Calculated properties

PBEsol on HSE06 geometries run on bixbyite Y₂O₃, Y monovacancy, charge -2, spin 1/2, on the Y site with 6 O at a mean 2.28 Å, about C1 symmetry, nucleus: Y with 6 O at 2.24 to 2.30 Å, 4.37 Å from the atom with the most spin (remark: this charge is never the stable one; the isotropic part lacks core polarization) finished: isotropic part of the ⁸⁹Y hyperfine tensor = -1.05 MHz, Y-89 axial HFCC b (A∥ = a_iso + 2b) = -0.60 MHz